First-principles data

Formula	Case	Functional	Remark	Result
NO on the (110) surface of molybdenum precovered with 1.7 C6H6 species per nm²	surface cell area 1.75 nm²	RPBE//rev-vdW-DF2	the same calculation in rev-vdW-DF2 missed its lab check on clean surfaces	binding energy to the surface (negative if bound) -3.03 eV
SiH3N(CH3)2 adsorbed on Si-terminated PtSi(011) (axes b < a < c) precovered with 17.7 Pt per nm²	1.58 nm² cell	r²SCAN+rVV10//rev-vdW-DF2	the same calculation in rev-vdW-DF2 missed its lab check on clean surfaces; an adsorbed state may be short-lived; it may split as it lands	binding energy to the surface (negative if bound) -1.48 eV; coverage-induced change in adsorption energy from the clean surface (positive if weaker) 0.15 eV
MoF5* on Si-terminated tetragonal MoSi2(112) with F* preadsorbed at 14.5 nm⁻²	surface cell area 1.24 nm²	rev-vdW-DF2	this method missed its lab check on clean surfaces; the surface itself rearranges; the layer rearranges into a lower form than its reference; an adsorbed state may be short-lived; it may split as it lands; the layer has a lower arrangement that the search missed; may include a further rebuilding of the surface	binding energy to the surface (negative if bound) -0.72 eV
CoCp(CO)2 adsorbed on GaN(0001), with NH2 on three in four of the top Ga atoms and NH3 on the rest	coverage 0.95 per nm², intact	RPBE-D3//r²SCAN+rVV10	not checked against measurements; the slab has an unscreened polarization field	ΔE_ads (negative means binding) -0.57 eV
N2H4 adsorbed on Ru(10-15) precovered with 1.8 acac per nm²	1.69 nm² cell, acac: acetylacetonate	rev-vdW-DF2	this method missed its lab check on clean surfaces	binding energy to the surface (negative if bound) -2.55 eV
SiCl4 on Si-terminated C54 TiSi2(111) with 10.3 preadsorbed Cl atoms per nm²	surface cell area 1.36 nm²	RPBE//rev-vdW-DF2	the same calculation in rev-vdW-DF2 missed its lab check on clean surfaces; the surface itself rearranges; the layer rearranges into a lower form than its reference; an adsorbed state may be short-lived; the layer has a lower arrangement that the search missed; may include a further rebuilding of the surface	binding energy to the surface (negative if bound) 0.24 eV; coverage-induced change in adsorption energy from the clean surface (positive if weaker) 0.02 eV
SiH3(NMe2) adsorbed on hydroxylated monoclinic ZrO2(001), with 7.5 bridging OH per nm²	non-dissociative adsorption, θ = 0.93 nm⁻²	ωB97M-V//r²SCAN+rVV10	not checked against measurements; at best metastable, as a reacted form is lower in r2SCAN+rVV10	ΔE_ads (negative means binding) -0.87 eV
one more CH3 adsorbate on an Ir(211) slab preloaded with 8.2 CH3 per nm²	surface cell area 1.09 nm²	optB88-vdW//rev-vdW-DF2	the same calculation in rev-vdW-DF2 missed its lab check on clean surfaces	binding energy to the surface (negative if bound) -1.40 eV; coverage-induced change in adsorption energy from the clean surface (positive if weaker) 1.20 eV
CHF3 on Cl-terminated Si(111), all top-layer Si dangling bonds capped by Cl	non-dissociative adsorption, θ = 0.87 nm⁻²	HSE06-D3//r²SCAN+rVV10	not checked against measurements	ΔE_ads (negative means binding) -0.14 eV
CH4 adsorbed on graphite(0001)	non-dissociative adsorption, θ = 0.77 nm⁻²	r²SCAN+rVV10	-	ΔE_ads (negative means binding) -0.15 eV
SiH3(NiPr2) adsorbed on a free monolayer of h-BN	coverage 0.74 per nm², intact	r²SCAN+rVV10	not checked against measurements	ΔE_ads (negative means binding) -0.52 eV
WO2Cl2* on Si-terminated tetragonal WSi2(112) with I* preadsorbed at 5.6 nm⁻²	surface cell area 1.24 nm²	r²SCAN+rVV10//rev-vdW-DF2	the same calculation in rev-vdW-DF2 missed its lab check on clean surfaces; the surface itself rearranges; the layer rearranges into a lower form than its reference; an adsorbed state may be short-lived; may include a further rebuilding of the surface	binding energy to the surface (negative if bound) -1.68 eV
SiH2(NEt2)2 adsorbed on Ge(100)-(2×1), with one OH and one H on each dimer, and every OH on the same side of the row	non-dissociative adsorption, θ = 0.39 nm⁻²	HSE06-D3//r²SCAN+rVV10	not checked against measurements; at best metastable, as a reacted form is lower in r2SCAN+rVV10	ΔE_ads (negative means binding) -0.90 eV
atomic I adsorbed on Ru/Si-terminated CsCl-type RuSi(110) precovered with 6.2 CO per nm²	0.97 nm² cell	optB88-vdW//rev-vdW-DF2	the same calculation in rev-vdW-DF2 missed its lab check on clean surfaces	binding energy to the surface (negative if bound) -2.56 eV; coverage-induced change in adsorption energy from the clean surface (positive if weaker) 0.11 eV
RhCl3 on the (111) surface of rhodium precovered with 5.0 C2H5 species per nm²	surface cell area 1.01 nm²	r²SCAN+rVV10//rev-vdW-DF2	the same calculation in rev-vdW-DF2 missed its lab check on clean surfaces; an adsorbed state may be short-lived; it may split as it lands; the slab's lower magnetic state isn't used	binding energy to the surface (negative if bound) -4.18 eV; coverage-induced change in adsorption energy from the clean surface (positive if weaker) 1.14 eV
CO2 adsorbed on the (100) facet of NiAl with Al as the terminating layer	-	r²SCAN+rVV10//rev-vdW-DF2	the same calculation in rev-vdW-DF2 missed its lab check	binding energy to the surface (negative if bound) -2.40 eV; formation energy (gas-phase references: H2O, CH4, H2) -0.08 eV
AlI3 on Al/Rh-terminated RhAl(110) with 5.9 preadsorbed Cl atoms/nm²	surface cell area 1.01 nm²	RPBE//rev-vdW-DF2	the same calculation in rev-vdW-DF2 missed its lab check on clean surfaces; an adsorbate has partly split; a ligand has nearly left the adsorbed molecule	binding energy to the surface (negative if bound) -0.03 eV
SiH3N(CH3)2 adsorbed on Si-terminated NiSi2(111) precovered with 15.6 Ni per nm²	surface cell area 1.15 nm²	optB88-vdW//rev-vdW-DF2	the same calculation in rev-vdW-DF2 missed its lab check on clean surfaces	binding energy to the surface (negative if bound) -2.20 eV
CH4 on the Sc/Si-terminated ScSi(010) surface (c < a < b setting)	-	r²SCAN+rVV10//rev-vdW-DF2	the same calculation in rev-vdW-DF2 missed its lab check	binding energy to the surface (negative if bound) -0.29 eV
TiCpCl3 adsorbed on Al-terminated Al3Ti(110) precovered with 17.1 Al per nm²	1.4 nm² cell	optB88-vdW//rev-vdW-DF2	the same calculation in rev-vdW-DF2 missed its lab check on clean surfaces	binding energy to the surface (negative if bound) -0.91 eV; coverage-induced change in adsorption energy from the clean surface (positive if weaker) 0.15 eV
Ta(NMe2)5 adsorbed on hydroxylated β-Ga2O3(010), with 5.8 terminal OH and 5.8 bridging OH per nm²	non-dissociative adsorption, θ = 0.73 nm⁻²	ωB97M-V//r²SCAN+rVV10	not checked against measurements	ΔE_ads (negative means binding) -1.19 eV
CF2 adsorption on AlN(10-10) bearing Al–OH and N–H terminations, one per top atom	non-dissociative adsorption, θ = 1.08 nm⁻²	rev-vdW-DF2//r²SCAN+rVV10	not checked against measurements; the surface is metastable, as it has a lower form; at best metastable, as a reacted form is lower in r2SCAN+rVV10	ΔE_ads (negative means binding) -0.43 eV
CoCp(CO)2 adsorbed on fluorinated rutile TiO2(110), with 5.2 terminal F and 5.2 bridging F per nm²	non-dissociative adsorption, θ = 0.87 nm⁻²	RPBE-D3//r²SCAN+rVV10	not checked against measurements; its spin isn't that in which it was relaxed; the gap nearly closes, so it's sensitive to the cell and method; depends on the slab's thickness; the surface is metastable, as it has a lower form	ΔE_ads (negative means binding) -0.81 eV
CF4 adsorbed on hydroxylated bixbyite In2O3(111) with 3.4 × 10¹⁴ bridging OH per cm²	non-dissociative adsorption, θ = 0.56 nm⁻²	RPBE-D3//r²SCAN+rVV10	not checked against measurements	ΔE_ads (negative means binding) -0.12 eV